Task: estimate the DFT-r2SCAN result for Mg6YLa in No. 166.
Answer: nearest neighbours (Mg–Mg) 3.14 Å, nearest neighbours (Y–Mg) 3.15 Å and nearest neighbours (La–Mg) 3.23 Å

Task: estimate the DFT-r2SCAN result for Al2CoMgLa in No. 123.
Answer: nearest neighbours (Co–Al) 2.29 Å, nearest neighbours (Mg–Co) 2.38 Å and nearest neighbours (La–Mg) 3.24 Å

Task: estimate the DFT-r2SCAN result for Sn3Co2La7 in No. 65.
Answer: nearest neighbours (La–Co) 2.48 Å and nearest neighbours (La–Sn) 3.41 Å

Q: What does r2SCAN+rVV10 give for Ag4Cl5 in No. 2?
A: The nearest neighbours (Ag–Cl) is 2.51 Å.

Q: What does r2SCAN+rVV10 give for In4Sb3Se in No. 121?
A: The nearest neighbours (In–Se) is 2.77 Å and the nearest neighbours (In–Sb) is 2.84 Å.

Task: estimate the DFT-r2SCAN result for Ir4NiMo5 in No. 123.
Answer: nearest neighbours (Mo–Ni) 2.65 Å, nearest neighbours (Ir–Ir) 2.73 Å and nearest neighbours (Mo–Mo) 2.73 Å

Q: What does DFT-r2SCAN give for YLaTeO6 in No. 163?
A: The nearest neighbours (Te–O) is 1.93 Å, the nearest neighbours (Y–O) is 2.26 Å and the nearest neighbours (La–O) is 2.47 Å.

Q: What does DFT-r2SCAN give for Rb2Rh2NpS6 in C2/m?
A: The nearest neighbours (Rh–S) is 2.41 Å, the nearest neighbours (Np–S) is 2.68 Å and the nearest neighbours (Rb–S) is 3.25 Å.

Task: estimate the r2SCAN+rVV10 result for In2Cd3Se3S3 in No. 146.
Answer: nearest neighbours (In–S) 2.49 Å, nearest neighbours (Cd–S) 2.54 Å, nearest neighbours (Cd–Se) 2.56 Å and nearest neighbours (In–Se) 2.58 Å

Task: estimate the r2SCAN+rVV10 result for CuYSrTe2S in No. 63.
Answer: nearest neighbours (Cu–S) 2.42 Å, nearest neighbours (Cu–Te) 2.63 Å, nearest neighbours (Y–S) 2.78 Å and nearest neighbours (Sr–S) 3.06 Å

Task: estimate the r2SCAN+rVV10 result for Rb2N2Se in C2/c.
Answer: nearest neighbours (N–N) 1.10 Å, nearest neighbours (Rb–N) 3.03 Å and nearest neighbours (Rb–Se) 3.49 Å

Task: estimate the DFT-r2SCAN result for AlPd5Se in No. 123.
Answer: nearest neighbours (Pd–Se) 2.58 Å, nearest neighbours (Pd–Al) 2.71 Å and nearest neighbours (Pd–Pd) 2.71 Å

Task: estimate the DFT-r2SCAN result for Sn2AgK6 in No. 166.
Answer: nearest neighbours (Ag–Sn) 2.72 Å, nearest neighbours (K–Sn) 3.57 Å and nearest neighbours (K–Ag) 3.69 Å

Q: What does DFT-r2SCAN give for Lu7Te in Cmcm?
A: The nearest neighbours (Lu–Te) is 3.08 Å and the nearest neighbours (Lu–Lu) is 3.23 Å.

Q: What does DFT-r2SCAN give for Ni3Al9Si in P63/mmc?
A: The nearest neighbours (Ni–Al) is 2.40 Å and the nearest neighbours (Ni–Si) is 2.42 Å.

Task: estimate the r2SCAN+rVV10 result for AmCuBaSe3 in No. 63.
Answer: nearest neighbours (Cu–Se) 2.45 Å, nearest neighbours (Am–Se) 2.85 Å and nearest neighbours (Ba–Se) 3.26 Å